| crystal | case | theory | average length of bonds to N [Å] |
|---|---|---|---|
| wurtzite GaN with Mg on 8.33% of the cation sites and Zr on 8.33% of the cation sites | (0001) film at -2% biaxial strain, one quasi-random Ga40Mg4Zr4N48 cell | r2SCAN+rVV10 | 1.947 |